Within DFT (PBE), ScLaSi2O7 (C2, No. 5) (-2% (001) biaxial strain) is found to have a calculated Eg of 4.66 eV.
Within HSE06@PBE, GeSi2O6 (C2, No. 5) (+0.75% axial strain in the [001] direction) is found to have a calculated Eg of 6.48 eV.
Within GW (G0W0 from PBE), Ge2Bi2Te5 (Cm, No. 8) (remark: doubtful: the k-points may have missed a band edge, or a crossing of bands) is found to have a calculated Eg of 0.43 eV.
Within HSE06@PBE, SnCdSi2O6 (C2/c, No. 15) (+1.2% (001) biaxial strain) is found to have a calculated Eg of 4.03 eV.
zincblende cadmium(II) sulfide (-1.5% (111) biaxial strain) was studied in HSE06@PBE, where its calculated Eg equals 1.89 eV. When unstrained CdS (sphalerite, F-43m) is measured, the band gap is 2.4 eV.
Within rev-vdW-DF2, Nb3TaS4Se4 (P3m1, No. 156) (+3.6% (0001) biaxial strain) is found to have a calculated Eg of 0.00 eV.
quartz (silicon dioxide) (P3_221, No. 154) was studied in GW (G0W0 from PBE), where its calculated Eg equals 8.70 eV. Measurements on it find a band gap of 9.0 eV (quartz, approximate).
NbSn2 (Fddd) (+1% uniaxial strain along [010]) was studied in DFT (PBE), where its calculated Eg equals 0.00 eV. Experimentally, unstrained NbSn2 (Fddd) has a band gap of 0 eV (a metal, no gap).
Al4TeSeP2 (Fmm2) (at 6 GPa) was studied in DFT (PBE), where its calculated Eg equals 0.00 eV.
Within HSE06@PBE, an atomically thin sheet of tin(IV) sulfide is found to have a calculated Eg of 2.36 eV.
Within PBE+D3(BJ), In3NSb2 (Immm, No. 71) (external pressure of 1.5 GPa) is found to have a calculated Eg of 0.00 eV.
Bi2Sb2S3Te3 (Cm) (+1.5% uniaxial strain along [010]) was studied in HSE06@PBE, where its calculated Eg equals 0.00 eV.
Within DFT (PBE), NbTaSiGe (Pmm2, No. 25) (external pressure of 3 GPa) is found to have a calculated Eg of 0.00 eV.
Within DFT (PBE), the zirconium hafnium oxide Zr3HfO8 (P-4m2, No. 115) is found to have a calculated Eg of 4.14 eV.
the hafnium zirconium niobium oxide HfZrNb2O8 (Pmm2, No. 25) (external pressure of 7.5 GPa) was studied in DFT (PBE), where its calculated Eg equals 0.00 eV.
the scandium indium nitride ScInN2 (P3m1, No. 156) was studied in DFT (PBEsol), where its calculated Eg equals 1.44 eV.